CuSbTe₂ in Pnma by PBE+D3(BJ) -> density 6.542 g/cm³, mean distance to the nearest neighbour 2.622 Å, lattice constant a 6.759 Å, lattice constant b 4.261 Å, lattice constant c 15.53 Å, mean distance from the Te site to its first shell of neighbours 2.612 Å
Li3SbO4 in Pmn21 by DFT (PBE) -> density 3.631 g/cm³, mean distance to the nearest neighbour 1.938 Å, lattice constant a 6.528 Å, lattice constant b 5.633 Å, lattice constant c 5.139 Å, mean distance from the Sb site to its 4 nearest neighbours 1.912 Å
Hf2GeSiO8 in R3m by DFT (PBE) -> density 3.312 g/cm³, mean distance to the nearest neighbour 1.730 Å, lattice constant a 5.915 Å, lattice constant c 29.08 Å, mean distance from the Hf site to its 4 nearest neighbours 1.936 Å
GaSb in P4/mmm by DFT (PBEsol) (remark: doubtful: the k-mesh, or the interpolation on it, may be too coarse) -> density 6.894 g/cm³, mean distance to the nearest neighbour 3.174 Å, lattice constant a 3.239 Å, lattice constant c 4.395 Å, mean distance from the Ga site to its 14 nearest neighbours 3.367 Å [observed: GaSb (zincblende, F-43m): density = 5.6 g/cm³ (300 K)]
ErAs in F4̄3m by DFT (PBE) -> density 5.907 g/cm³, mean distance to the nearest neighbour 2.807 Å, lattice constant a 6.482 Å, shortest distance from Er to another atom 2.807 Å
FePtNi in I4mm by DFT (PBE) -> density 13.17 g/cm³, mean distance to the nearest neighbour 2.495 Å, lattice constant a 3.005 Å, lattice constant c 8.648 Å, mean distance from the Pt site to its 14 nearest neighbours 2.763 Å
WSbI in P6̄m2 by rev-vdW-DF2 -> density 9.925 g/cm³, mean distance to the nearest neighbour 2.810 Å, lattice constant a 3.367 Å, lattice constant c 14.74 Å, mean distance from the Sb site to its 3 nearest neighbours 2.798 Å
Y₅AlN₆ in P31m by DFT (PBEsol) -> density 4.886 g/cm³, mean distance to the nearest neighbour 2.123 Å, lattice constant a 6.629 Å, lattice constant c 4.962 Å, mean distance from the Y site to its 4 nearest neighbours 2.289 Å
AlB₂ in P6/mmm by DFT (PBEsol) -> density 3.177 g/cm³, mean distance to the nearest neighbour 1.948 Å, lattice constant a 3.001 Å, lattice constant c 3.257 Å, mean distance from the Al site to its 12 nearest neighbours 2.378 Å [observed: density = 3.19 g/cm³ (298 K), a = 3.009, c = 3.262 Å (AlB2 type)]
ordered Si₀.₅Ge₀.₅O₂ in P4̄m2 by rev-vdW-DF2 -> density 4.060 g/cm³, mean distance to the nearest neighbour 1.722 Å, lattice constant a 2.939 Å, lattice constant c 7.798 Å, mean distance from the Si site to its 4 nearest neighbours 1.670 Å
K2CoSe2 in Ibam, spins alternating (001) planes by DFT (PBEsol) -> density 3.568 g/cm³, mean distance to the nearest neighbour 2.746 Å
NbNi₄Sn in F4̄3m by DFT (PBEsol) -> density 9.643 g/cm³, mean distance to the nearest neighbour 2.515 Å, lattice constant a 6.749 Å, mean distance from the Nb site to its 16 nearest neighbours 2.828 Å